DFT results

InGaZnO₄ in the amorphous state, O atom (neighbours In at 2.08 Å (which has 5 O), In at 2.12 Å (4 O), In at 2.38 Å (4 O); H at 2.25 Å; 2.16 Å from the defect) at an O vacancy holding one H (charge -1; as H on metal; the missing O was bonded to 3 In and 1 Ga; nearest metals In at 1.6 Å, In at 1.8 Å, In at 2.2 Å, Zn at 3.5 Å and Ga at 3.6 Å) / DFT (r2SCAN) (remark: such values missed their lab check; a learned potential made the glass; metals trap two of the electrons, and in HSE06 such forms are almost never as stable as charge +1) / nuclear quadrupole coupling constant C_Q of ¹⁷O 5.01 MHz / quadrupole asymmetry parameter η 0.31